Calculated properties

β-gallia (C2/m, #12), Nb_Ga defect, octahedral Ga site, +2 charge state, free-carrier scattering neglected, defect concentration 1×10²⁰ cm⁻³, directionally averaged by HSE06 (partly with r2SCAN force constants) + T-matrix and Boltzmann transport (remark: the same calculation in r2SCAN missed its lab check on dopants that give free carriers; the defect's scattering is probably a little low) => lattice thermal conductivity at 300 K with defect scattering from force-constant changes only 13.7 W/mK
aluminum nitride, Cd_Al defect, q = -1, w/o free-carrier scattering, directional avg. by HSE06 (partly with r2SCAN force constants) + T-matrix and Boltzmann transport (remark: the same calculation in r2SCAN missed its lab check on dopants that give free carriers; the defect's scattering is probably a little low; from a small supercell, whose images affect the defect strongly) => lattice thermal conductivity at 300 K for a defect concentration of 1 × 10¹⁷ cm⁻³ 338 W/mK, κ_L at 300 K with 1 × 10¹⁸ defects/cm³ 321 W/mK, κ_lat(300 K) at a defect concentration of 1×10¹⁹ cm⁻³ 260 W/mK, κ_L at 300 K with 1 × 10²⁰ defects/cm³ 132 W/mK, lattice thermal conductivity at 300 K for a defect concentration of 1 × 10²¹ cm⁻³ 38.8 W/mK
gallium(III) nitride, F_N defect, q = +2, defect density 1×10²⁰ cm⁻³, without phonon-carrier scattering, orientational average by r2SCAN + T-matrix and Boltzmann transport (remark: this method missed its lab check on dopants that give free carriers) => κ_L (300 K, defect mass perturbation only) 239 W/mK
magnesia, Rh_Mg defect, charge state +1, free-carrier scattering neglected, defect concentration 1 × 10²⁰ cm⁻³ by HSE06 (partly with r2SCAN force constants) + T-matrix and Boltzmann transport (remark: the same calculation in r2SCAN missed its lab check on dopants that give free carriers; the defect's scattering is probably a little low) => lattice thermal conductivity at 300 K with defect scattering from force-constant changes only 51.7 W/mK
gallium(III) phosphide, O_P defect, charge state -1, free-carrier scattering neglected, defect concentration 1 × 10²⁰ cm⁻³ by r2SCAN + T-matrix and Boltzmann transport (remark: this method missed its lab check on dopants that give free carriers; the defect's scattering is probably a little low) => lattice thermal conductivity at 300 K with defect scattering from force-constant changes only 35.6 W/mK
rutile SnO2 (P42/mnm), Er on Sn's site, charge -1, no free-carrier scattering, 1e20 defects/cm³, averaged over directions by r2SCAN + T-matrix and Boltzmann transport (remark: this method missed its lab check on dopants that give free carriers) => κ_L (300 K, defect mass perturbation only) 43.9 W/mK
4H-silicon carbide, Ca_Si defect, 4H polytype, quasicubic silicon site, -2 charge state, defect density 1 × 10²⁰ cm⁻³, without phonon-electron scattering, orientational average by r2SCAN + T-matrix and Boltzmann transport (remark: this method missed its lab check on dopants that give free carriers) => κ_L (300 K, defect mass perturbation only) 371 W/mK
monoclinic ZrO2 (P21/c), B on Zr's site, charge -1, B relaxed off the site, like an interstitial beside a vacancy, no free-carrier scattering, averaged over directions by r2SCAN + T-matrix and Boltzmann transport (remark: this method missed its lab check on dopants that give free carriers; the defect's scattering is probably a little low; the host's anharmonic force constants fit less well than usual) => lattice thermal conductivity at 300 K for a defect concentration of 1 × 10¹⁷ cm⁻³ 10.8 W/mK, κ_L at 300 K with 1 × 10¹⁸ defects/cm³ 10.7 W/mK, κ_lat(300 K) at a defect concentration of 1×10¹⁹ cm⁻³ 10.4 W/mK, κ_L at 300 K with 1 × 10²⁰ defects/cm³ 8.36 W/mK, lattice thermal conductivity at 300 K for a defect concentration of 1 × 10²¹ cm⁻³ 4.21 W/mK